Computed values

crystal	space group	case	method	longest distance from Zn to its first shell of neighbours [Å]	strain normal to the (001) plane [%]
CdZn$_2$O$_3$	Imm2	biaxial ε$_∥$ = -0.75%, (001) plane	DFT-PBEsol	1.977	1.191